Computed values

Crystal & Symmetry & System & Theory & Remark & Result \\
\hline
In2GaAl2N5 & Cm, No. 8 & - & PET-MAD-S 1.6 (machine-learned potential) & - & volume 12.5 Å³/atom \\
ZrTi2AlB & P4/mmm & - & HSE06 & without LO-TO splitting & top optical phonon 703 cm-1 \\
Mo6B3C & Amm2, No. 38 & -1.5% equibiaxial strain in (001) & SevenNet-0 (machine-learned potential) & without LO-TO splitting & top optical phonon 685 cm-1 \\
Sc3AuIn2 & P4/mmm & - & PBEsol & - & resistivity times mean free path, ρλ (along c) 12.54 10⁻¹⁶ Ω m² \\